Task: estimate the DFT-r2SCAN result for Mn4Rh2IrPt in I4/mmm (remark: the crystal is unstable).
Answer: energy to give off solid Mn 0.76 eV per Mn atom